Simulation summary

crystal & space group & case & theory & density of states within about 0.2 eV of the Fermi level [states/eV per atom] \\
\hline
Ag3CuAl2 & Amm2 & on the lattice of Ag3CuIn2 & AM05 & 0.281 \\